Computed values

a-InGaZnO$_{4}$ (cooling rate 270 K/ps), In atom (bonded to 6 O; 3.25 Å from the defect) at an O vacancy (charge 0; the missing O was bonded to 1 In and 2 Zn; nearest metals Zn at 1.4 Å, In at 1.7 Å, Zn at 1.8 Å, In at 3.2 Å and Zn at 3.5 Å); LAK on r²SCAN geometries (remark: such values missed their lab check, which had only other elements; a learned potential made the glass; the structure isn't a minimum in HSE06); quadrupole coupling constant C_Q of ¹¹⁵In: 145 MHz